Ru(0001) (clean surface), Ta atom (bonded to 5 N, and to 2 Ru of the surface) of intact adsorbed Ta(NMe2)5, coverage 0.99 × 10¹⁴ cm⁻² by r2SCAN on r2SCAN+rVV10 geometries (remark: at best metastable, as a reacted form is lower) -> Bader charge on Ta in the ground state 2.29 e, Bader charge on Ta in the core-hole state, including the charge of the hole 1.82 e, gain in QTAIM electron population of the adsorbate due to the core hole (exaggerates the charge transfer) 1.12
lone Ta adatom on a suspended h-BN sheet, one layer thick, with one SW defect, relaxed adsorption geometry, approach from above by r2SCAN+rVV10 (remark: the atom heals the defect) -> Bader charge on the Ta atom 0.76 e, Ta magnetic moment (Hirshfeld) 2.56 μ_B, net spin magnetization 3 μ_B, minimum Ta–N distance 2.19 Å, minimum Ta–B distance 2.25 Å
amorphous SiO2 film with TaN(001) top and bottom electrodes and 4.0 × 10¹⁴ cm⁻² of extra oxygen, Ta atom (bonded to 6 N at 2.14 to 2.26 Å; 4.4 Å into the electrode from the electrode's outer plane) in a stack by DFT (r2SCAN) (remark: one small model of the interface) -> Bader charge on Ta in the ground state 1.86 e
TaN(001)/a-HfO2/TaN(001) stack, Ta atom (bonded to 4 N at 2.14 to 2.27 Å; 0.3 Å outside the electrode's outer plane) in a stack by DFT (r2SCAN) (remark: one small model of the interface) -> Bader charge on Ta in the ground state 1.16 e